DFT results

## Ru2IrWO8 [P2/m]
PBEsol results
remark: doubtful: it includes the strain energy of another functional's geometry
excess enthalpy over a mechanical mixture of P2/m WRu3O8 and P2/m WIr3O8: 0.043 meV/atom